{"formula": "a-InGaZnO4 (cooling rate 270 K/ps)", "case": "Zn atom (bonded to 4 O; 2.93 Å from the defect) at interstitial H (charge -1; as H on metal; nearest metals Zn at 1.7 Å, In at 1.8 Å, Zn at 2.9 Å, Ga at 3.2 Å and In at 3.4 Å)", "xc": "DFT (r2SCAN)", "remark": "such values missed their lab check; a learned potential made the glass; usually not the lowest form at this charge; includes a lasting rearrangement of the glass", "quadrupole coupling C_Q of ⁶⁷Zn [MHz]": 13.3, "field-gradient asymmetry η": 0.75}
{"formula": "amorphous Ga-Zn oxide (Ga:Zn = 1:2)", "case": "Zn atom (bonded to 4 O at 1.91 to 2.04 Å), defect-free, quenched sample 1", "xc": "DFT (r2SCAN)", "remark": "such values missed their lab check; a learned potential made the glass", "quadrupole coupling C_Q of ⁶⁷Zn [MHz]": 17.6, "field-gradient asymmetry η": 0.85}
{"formula": "amorphous Ga-Zn-O with Ga:Zn = 1:5", "case": "Zn atom (neighbours O at 1.94, 2.10 and 2.13 Å; H at 1.68 Å; nearest metal Zn at 2.71 Å; 1.68 Å from the defect) at interstitial H (charge -1; as H on metal; nearest metals Zn at 1.7 Å, Zn at 2.0 Å, Zn at 2.2 Å, Zn at 3.0 Å and Ga at 3.2 Å)", "xc": "DFT (r2SCAN)", "remark": "such values missed their lab check; a learned potential made the glass; usually not the lowest form at this charge", "quadrupole coupling C_Q of ⁶⁷Zn [MHz]": 24.3, "field-gradient asymmetry η": 0.42}
{"formula": "In-Ga-Zn oxide (amorphous, 5:1:6 metal atomic ratio)", "case": "Zn atom (bonded to 4 O; 3.62 Å from the defect) at an O vacancy (charge 0; the missing O was bonded to 2 In, 1 Ga and 1 Zn; nearest metals Ga at 1.6 Å, In at 1.8 Å, Zn at 2.3 Å, In at 2.7 Å and In at 3.5 Å)", "xc": "HSE06 on r2SCAN geometries", "remark": "such values missed their lab check; a learned potential made the glass", "quadrupole coupling C_Q of ⁶⁷Zn [MHz]": -21.1}
{"formula": "amorphous In-Zn oxide (In:Zn = 1:1)", "case": "Zn atom (with a share of the trapped electrons; neighbours O at 1.95 and 1.96 Å; nearest metal Zn at 2.59 Å; 1.35 Å from the defect) at an O vacancy (charge 0; the missing O was bonded to 1 In and 3 Zn; nearest metals Zn at 1.4 Å, Zn at 1.8 Å, Zn at 1.9 Å, In at 2.3 Å and Zn at 3.0 Å)", "xc": "LAK on r2SCAN geometries", "remark": "such values missed their lab check; a learned potential made the glass", "quadrupole coupling C_Q of ⁶⁷Zn [MHz]": 42.2, "field-gradient asymmetry η": 0.18}
{"formula": "amorphous In-Zn-O with In:Zn = 1:3", "case": "Zn atom (bonded to 4 O at 1.94 to 2.02 Å), defect-free, quenched sample 3", "xc": "r2SCAN with semicore states", "remark": "such values missed their lab check; a learned potential made the glass", "quadrupole coupling C_Q of ⁶⁷Zn [MHz]": 16.2}
{"formula": "amorphous In-Zn-O with In:Zn = 2:1", "case": "Zn atom (bonded to 4 O; 3.74 Å from the defect) at an O vacancy (charge 0; the missing O was bonded to 3 In; nearest metals In at 1.6 Å, In at 2.0 Å, In at 2.3 Å, In at 3.6 Å and In at 3.6 Å)", "xc": "LAK on r2SCAN geometries", "remark": "such values missed their lab check; a learned potential made the glass; it may ionize in a larger cell", "quadrupole coupling C_Q of ⁶⁷Zn [MHz]": -18.0}
{"formula": "In-Ga-Zn oxide (amorphous, 3:1:2 metal atomic ratio)", "case": "Zn atom (bonded to 4 O; 3.64 Å from the defect) at an O vacancy holding one H (charge +1; as H on metal; the missing O was bonded to 3 In and 1 Zn; nearest metals Zn at 1.8 Å, In at 2.1 Å, In at 2.5 Å, In at 2.6 Å and Zn at 3.6 Å)", "xc": "LAK on r2SCAN geometries", "remark": "such values missed their lab check; a learned potential made the glass", "quadrupole coupling C_Q of ⁶⁷Zn [MHz]": -30.6}
{"formula": "In-Ga-Zn oxide (amorphous, 4:2:3 metal atomic ratio)", "case": "Zn atom (neighbours O at 1.98, 2.01, 2.03 and 2.05 Å; nearest metal Zn at 3.14 Å; 2.38 Å from the defect) at interstitial H (charge +1; as a hydroxyl; nearest metals Zn at 2.3 Å, Zn at 2.4 Å, Zn at 2.4 Å, In at 2.5 Å and Ga at 3.0 Å)", "xc": "DFT (r2SCAN)", "remark": "such values missed their lab check; a learned potential made the glass", "quadrupole coupling C_Q of ⁶⁷Zn [MHz]": -13.6, "field-gradient asymmetry η": 0.48}
{"formula": "In-Ga-Zn oxide (amorphous, 5:1:3 metal atomic ratio)", "case": "Zn atom (bonded to 4 O; 3.62 Å from the defect) at interstitial H (charge -1; as a hydroxyl; nearest metals Zn at 2.4 Å, Zn at 2.5 Å, In at 2.5 Å, In at 2.9 Å and In at 3.3 Å)", "xc": "DFT (r2SCAN)", "remark": "such values missed their lab check; a learned potential made the glass; it may ionize in a larger cell; metals trap two of the electrons, and in HSE06 such forms are almost never as stable as charge +1; includes a lasting rearrangement of the glass", "quadrupole coupling C_Q of ⁶⁷Zn [MHz]": 21.0, "field-gradient asymmetry η": 0.25}
{"formula": "In-Ga-Zn oxide (amorphous, 1:1:4 metal atomic ratio)", "case": "Zn atom (bonded to 4 O at 1.89 to 2.01 Å), defect-free, quenched sample 1", "xc": "DFT (r2SCAN)", "remark": "such values missed their lab check; a learned potential made the glass", "quadrupole coupling C_Q of ⁶⁷Zn [MHz]": 12.7, "field-gradient asymmetry η": 0.10}
{"formula": "amorphous Ga-Zn-O with Ga:Zn = 1:1", "case": "Zn atom (bonded to 5 O; 2.75 Å from the defect) at an O vacancy holding one H (charge -1; as H on metal; the missing O was bonded to 3 Ga; nearest metals Ga at 1.8 Å, Ga at 1.9 Å, Ga at 2.3 Å, Zn at 3.1 Å and Zn at 3.2 Å)", "xc": "LAK on r2SCAN geometries", "remark": "such values missed their lab check; a learned potential made the glass; metals trap two of the electrons, and in HSE06 such forms are almost never as stable as charge +1", "quadrupole coupling C_Q of ⁶⁷Zn [MHz]": 13.6}
{"formula": "amorphous In-Ga-Zn oxide (In:Ga:Zn = 3:1:1)", "case": "Zn atom (bonded to 4 O; 2.38 Å from the defect) at interstitial H (charge +1; as a hydroxyl; nearest metals Zn at 2.4 Å, Zn at 2.4 Å, In at 2.6 Å, Zn at 2.8 Å and Zn at 2.9 Å)", "xc": "LAK on r2SCAN geometries", "remark": "such values missed their lab check; a learned potential made the glass", "quadrupole coupling C_Q of ⁶⁷Zn [MHz]": 23.2}
{"formula": "amorphous Ga-Zn-O with Ga:Zn = 2:1", "case": "Zn atom (with a share of the trapped electrons; neighbours O at 1.83 and 2.14 Å; nearest metal Ga at 2.35 Å; 1.29 Å from the defect) at an O vacancy (charge 0; the missing O was bonded to 1 Ga and 2 Zn; nearest metals Zn at 1.3 Å, Ga at 1.8 Å, Zn at 2.8 Å, Ga at 3.0 Å and Zn at 3.1 Å)", "xc": "DFT (r2SCAN)", "remark": "such values missed their lab check; a learned potential made the glass; includes a lasting rearrangement of the glass", "quadrupole coupling C_Q of ⁶⁷Zn [MHz]": -50.7, "field-gradient asymmetry η": 0.84}
{"formula": "amorphous In-Zn oxide (In:Zn = 1:5)", "case": "Zn atom (bonded to 5 O; 3.74 Å from the defect) at an O vacancy holding one H (charge +1; as H on metal; the missing O was bonded to 4 Zn; nearest metals Zn at 1.8 Å, Zn at 1.8 Å, Zn at 2.4 Å, Zn at 2.9 Å and Zn at 3.1 Å)", "xc": "LAK on r2SCAN geometries", "remark": "such values missed their lab check; a learned potential made the glass", "quadrupole coupling C_Q of ⁶⁷Zn [MHz]": 16.0}
{"formula": "amorphous In-Ga-Zn oxide (In:Ga:Zn = 1:3:6)", "case": "Zn atom (neighbours O at 1.94, 1.97, 1.99 and 2.02 Å; nearest metal Ga at 2.86 Å; 2.21 Å from the defect) at interstitial H (charge +1; as a hydroxyl; nearest metals Zn at 2.2 Å, Zn at 2.4 Å, Zn at 2.4 Å, Ga at 2.6 Å and Zn at 2.8 Å)", "xc": "DFT (r2SCAN)", "remark": "such values missed their lab check; a learned potential made the glass; includes a lasting rearrangement of the glass", "quadrupole coupling C_Q of ⁶⁷Zn [MHz]": 16.0, "field-gradient asymmetry η": 0.76}